Q: What does RPBE on r²SCAN geometries give for Mo_Os in osmium (Os) [P63/mmc] (remark: not checked against measurements)?
A: The solution energy (against bulk Mo) is -0.35 eV.

Task: estimate the r²SCAN+rVV10 on rescaled r²SCAN geometries result for O_i in cobalt monosilicide (CoSi) [P213] (energetically preferred site, O with 2 Si and 2 Co neighbors, referenced to O2 gas) (remark: not checked against measurements).
Answer: solution energy (without zero-point energy) 1.16 eV and solution energy (with zero-point energy from r2SCAN) 1.22 eV